Calculated properties

When the aqueous cleavage of the Hf-O bond of Hf(OH)3-OTi(OH)3 (a cluster model of doped or mixed HfO2) by HF2⁻ (extra explicit waters: 3, etchant: 1 M, path: new group binds to the metal first) is calculated with ωB97M-V/SMD//B3LYP-D4 (remark: this method missed its lab check; includes the metal's uptake of water; the metal may hold too few waters; forms with a further bridge, which can be much lower, were left out), the TS4 Gibbs energy ΔG referenced to the separate reactants at 25 °C (Hf–O bond rupture) is -54.9 kJ mol⁻¹ and the Gibbs free energy change from the separated reactants to the product complex at 25 °C is -91.9 kJ mol⁻¹.
We ran r2SCAN-D4/SMD//B3LYP-D4 on the aqueous etching reaction in which HF acts with H3PO4 to split the Si–N bond of SiF3-NHSiH3 (a model cluster for Si3N4) (associative route in 1 M pre-associated etchant with 3 extra explicit solvent waters) (remark: this method missed its lab check; no saddle was found, so a constrained structure stands in for it) and found that its TS4 Gibbs energy ΔG referenced to the separate reactants at 25 °C (Si–N bond rupture) is -15.0 kJ mol⁻¹.
We ran r2SCAN-D4/SMD//B3LYP-D4 on the cleavage of the Ge–Ge bond in GeF3-GeH3 (Ge cluster model) by F⁻ in aqueous solution (explicit solvation by 3 further H2O, 1 mol dm⁻³ etchant, by an associative mechanism) (remark: this method missed its lab check; in ωB97M-V/SMD it lies below a neighboring minimum, so is no barrier from that side) and found that its fourth transition-state free energy with respect to infinitely separated reactants (2 hydrogen transfers, 25 °C) is 93.1 kJ mol⁻¹.
We ran PBE0-D3(BJ)/SMD//B3LYP-D4 on the aqueous cleavage of the Si-Si bond of SiH2-SiH2 in the ring SiH2(SiH2)3 (a cluster model of amorphous silicon) by F⁻ (explicit solvation by 3 further H2O, 1 mol dm⁻³ etchant, by an associative mechanism) (remark: this method missed its lab check) and found that its ΔG_TS4 relative to the sum of the isolated reactants (H transfer, T = 25 °C) is 54.5 kJ mol⁻¹ and its Gibbs free energy change from the separated reactants to the product complex at 25 °C is -53.5 kJ mol⁻¹.
We ran ωB97M-V/SMD//B3LYP-D4 on aqueous-phase rupture of the Ge–O linkage in Ge(OH)2F-OSiH3, a cluster mimicking the oxide on SiGe, by the HF2⁻ anion (explicit solvation by 3 further H2O, 1 mol dm⁻³ etchant, by an associative mechanism) (remark: this method missed its lab check) and found that its TS4 Gibbs energy ΔG referenced to the separate reactants at 25 °C (Ge–O bond rupture) is -1.8 kJ mol⁻¹ and its Gibbs free energy change from the separated reactants to the product complex at 25 °C is -18.6 kJ mol⁻¹.
When the aqueous cleavage of the Si-O bond of SiF3-OGe(OH)3 (a cluster model of SiGe's oxide) by acid hydrolysis with H3O⁺ (3 further explicit waters, etchant at 1 mol/L, associative path) is calculated with LC-ωPBE-D3(BJ)/SMD//B3LYP-D4 (remark: this method missed its lab check; probably too high, as the hydronium must stay beside the bond), the TS4 Gibbs energy ΔG referenced to the separate reactants at 25 °C (Si–O bond rupture) is 64.6 kJ mol⁻¹ and the Gibbs free energy change from the separated reactants to the product complex at 25 °C is 55.2 kJ mol⁻¹.
When the Hf(OH)3-OSi(OH)3 + HF2⁻ reaction in water (Hf–O bond breaking, Hf silicate cluster model) (extra explicit waters: 3, etchant: 1 M, path: new group binds to the metal first) is calculated with r2SCAN-D4/SMD//B3LYP-D4 (remark: this method missed its lab check; no saddle was found, so a constrained structure stands in for it; includes the metal's uptake of water; the metal may hold too few waters; forms with a further bridge, which can be much lower, were left out), the TS4 Gibbs energy ΔG referenced to the separate reactants at 25 °C (Hf–O bond rupture) is -67.9 kJ mol⁻¹.
When the attack of aqueous F⁻, accompanied by NH4⁺, on SiO2 (modeled by the SiF3-OSiH3 cluster) with rupture of the Si–O bond (associative route in 1 M pre-associated etchant with 3 extra explicit solvent waters) is calculated with ωB97M-V/C-PCM//B3LYP-D4 (remark: this method missed its lab check), the TS4 Gibbs energy ΔG referenced to the separate reactants at 25 °C (Si–O bond rupture) is -0.8 kJ mol⁻¹ and the Gibbs free energy change from the separated reactants to the product complex at 25 °C is -18.7 kJ mol⁻¹.
When the aqueous cleavage of the Si-O bond of Si(OSi(OH)3)2F-OSi(OH)3 (a cluster model of SiO2) by water (extra explicit H2O: 3, medium: pure water, mechanism: associative) is calculated with ωB97M-V/C-PCM//B3LYP-D4 (remark: this method missed its lab check), the TS4 Gibbs energy ΔG referenced to the separate reactants at 25 °C (Si–O bond rupture) is 51.0 kJ mol⁻¹ and the Gibbs free energy change from the separated reactants to the product complex at 25 °C is 28.0 kJ mol⁻¹.
When H3O⁺-assisted cleavage of the Si–O bond by HF in water for the Si(OH)3-OSi(OH)3 cluster model of SiO2 (associative route in 1 M pre-associated etchant with 3 extra explicit solvent waters) is calculated with ωB97M-V/C-PCM//B3LYP-D4 (remark: this method missed its lab check; in ωB97M-V/SMD it lies below a neighboring minimum, so is no barrier from that side), the TS4 Gibbs energy ΔG referenced to the separate reactants at 25 °C (Si–O bond rupture) is 31.1 kJ mol⁻¹.
When the Si(OSiH3)2(OH)-NHSiH3 + F⁻ reaction in water (Si–N cleavage, silicon oxynitride cluster model) (explicit solvation by 3 further H2O, 1 mol dm⁻³ etchant, by an associative mechanism) is calculated with ωB97M-V/C-PCM//B3LYP-D4 (remark: this method missed its lab check; in ωB97M-V/SMD it lies below a neighboring minimum, so is no barrier from that side), the TS4 Gibbs energy ΔG referenced to the separate reactants at 25 °C (Si–N bond rupture) is 37.6 kJ mol⁻¹.
We ran PBE0-D3(BJ)/SMD//B3LYP-D4 on the aqueous cleavage of the Si-N bond of Si(OH)3-NHCH3 (a cluster model of SiCN) by OH⁻ (3 further explicit waters, etchant at 1 mol/L, associative path) (remark: this method missed its lab check) and found that its TS4 Gibbs energy ΔG referenced to the separate reactants at 25 °C (Si–N bond rupture) is -4.9 kJ mol⁻¹ and its Gibbs free energy change from the separated reactants to the product complex at 25 °C is -58.3 kJ mol⁻¹.